Simulation summary

[DFT-r2SCAN] H interstitial close to the Ge(111)/GeO2 interface, z = 2.2 Å into a-GeO2 (z = 0 at interface 1), nearest bonded atoms 1 O at q = +1 and 1 O at q = -1 (remark: one site in one model; shallow levels aren't counted): Fermi-level-independent charge state within the band gap of Ge = 1 e